DFT results

| crystal | symmetry | method | remark | result |
|---|---|---|---|---|
| As4Se3SCl4 | Cm | r2SCAN+D3(BJ) | - | hole conductivity effective mass (directional harmonic mean) 1.474 mₑ; highest Γ-point phonon frequency of the simulation cell 339.5 cm⁻¹; mixing energy relative to AsSCl and AsSeCl in the P21/m structure -1.082 meV/atom |
| ZrOsIrAl | No. 216 | LDA | doubtful: the gap is so narrow that the bands may be inverted | hole conductivity effective mass (directional harmonic mean) 0.117 mₑ |
| RbK₂LaI₆ | No. 146 | PBEsol | doubtful | hole conductivity effective mass (directional harmonic mean) 1.134 mₑ |
| GaAl₄As₃P₂ | No. 160 | optPBE-vdW | - | hole conductivity effective mass (directional harmonic mean) 0.272 mₑ |
| Fr₂MoOI₅ | No. 107 | HLE17 | not the ground state; doubtful | hole conductivity effective mass (directional harmonic mean) 1.333 mₑ |
| GaAl₃PSb₃ | No. 8 | LDA | - | hole conductivity effective mass (directional harmonic mean) 0.168 mₑ |
| Na₆OTe₂ | No. 225 | LDA | doubtful | hole conductivity effective mass (directional harmonic mean) 0.816 mₑ |
| TiSnPtS6 | P3m1 | optB88-vdW | doubtful: the gap is so narrow that the bands may be inverted | hole conductivity effective mass (directional harmonic mean) 1.731 mₑ |
| FrScSe₂ | No. 194 | AM05+SOC | - | hole conductivity effective mass (directional harmonic mean) 0.410 mₑ |
| Mg2Zn4S5Se | Pmm2 | r2SCAN | - | hole conductivity effective mass (directional harmonic mean) 0.486 mₑ |
| InAl₄As₃P₂ | No. 44 | r2SCAN | - | hole conductivity effective mass (directional harmonic mean) 0.320 mₑ; Hill shear modulus 43.41 GPa; Young's modulus (Voigt–Reuss–Hill average) 109.9 GPa; ν_VRH 0.265; H_V (empirical estimate) 6.555 GPa |
| BaSnTe₂ | No. 166 | WC | doubtful | hole conductivity effective mass (directional harmonic mean) 0.361 mₑ |
| MgNb2O6 | Amm2 | PBEsol+U | doubtful | hole conductivity effective mass (directional harmonic mean) 4.184 mₑ |
| Be₃Cd₂Zn₂Se₇ | No. 160 | PBEsol | - | hole conductivity effective mass (directional harmonic mean) 0.451 mₑ; Hill shear modulus 28.26 GPa; Young's modulus (Voigt–Reuss–Hill average) 73.83 GPa; elastic stiffness coefficient c11 98.98 GPa; elastic stiffness coefficient c12 40.49 GPa |
| HgTl₂PbBr₄ | No. 12 | LDA | - | hole conductivity effective mass (directional harmonic mean) 0.522 mₑ |
| LaSbO4 | I41/a | WC | doubtful | hole conductivity effective mass (directional harmonic mean) 3.528 mₑ |
| W₂Mo₂Se₅Te₃ | No. 156 | LDA | - | hole conductivity effective mass (directional harmonic mean) 1.083 mₑ |
| CsTlO2 | R-3m | r2SCAN+D3(BJ)-ATM | doubtful | hole conductivity effective mass (directional harmonic mean) 1.160 mₑ |
| Ag2InBS4 | I-4 | rMS-RPBEl | - | hole conductivity effective mass (directional harmonic mean) 0.813 mₑ |
| Li₂Nb₂Se₃O | No. 156 | r2SCAN | - | hole conductivity effective mass (directional harmonic mean) 0.877 mₑ |
| RbLiMg₃O₄ | No. 8 | HISS | doubtful | hole conductivity effective mass (directional harmonic mean) 1.912 mₑ |
| AgAlSeTe | Cc | r2SCAN | - | hole conductivity effective mass (directional harmonic mean) 0.360 mₑ |
| FrRbAg₂TeSe | No. 12 | r2SCAN+D4+SOC | - | hole conductivity effective mass (directional harmonic mean) 0.150 mₑ |
| Cu₂MgSiSe₂Te₂ | No. 42 | PBEsol | - | hole conductivity effective mass (directional harmonic mean) 0.261 mₑ; Hill shear modulus 22.14 GPa; Young's modulus (Voigt–Reuss–Hill average) 59.05 GPa; ν_VRH 0.334; longitudinal wave speed c_L in a polycrystal 4.178 km s⁻¹ |
| PbSbO₂I | No. 11 | r2SCAN+rVV10 | doubtful | hole conductivity effective mass (directional harmonic mean) 1.166 mₑ |
| Au₂HgSiSSe₃ | No. 8 | r2SCAN | - | hole conductivity effective mass (directional harmonic mean) 0.459 mₑ |
| NaInP₂Se₃S₃ | No. 1 | mTASK | - | hole conductivity effective mass (directional harmonic mean) 1.599 mₑ |
| MgLu₂SiO₆ | No. 148 | BEEF-vdW | - | hole conductivity effective mass (directional harmonic mean) 2.212 mₑ |
| HgCd₂S₂Se | No. 119 | EV93 | - | hole conductivity effective mass (directional harmonic mean) 0.273 mₑ |
| BaAgAuS₂ | No. 67 | optPBE-vdW | - | hole conductivity effective mass (directional harmonic mean) 0.369 mₑ |
| CrAlCl₆ | No. 148 | HSE12s | - | hole conductivity effective mass (directional harmonic mean) 0.821 mₑ; Hill shear modulus 35.10 GPa; Young's modulus (Voigt–Reuss–Hill average) 82.13 GPa; elastic stiffness coefficient c11 75.85 GPa; elastic stiffness coefficient c12 6.99 GPa; elastic stiffness coefficient c13 29.15 GPa |
| RbLiF₂ | No. 63 | r2SCAN | doubtful | hole conductivity effective mass (directional harmonic mean) 3.624 mₑ |